compound, space group, system, theory, substitution energy [eV]
magnesium orthogermanate, I41/amd, "Ni substituting for Mg, 1/8 substitution", r²SCAN, 3.70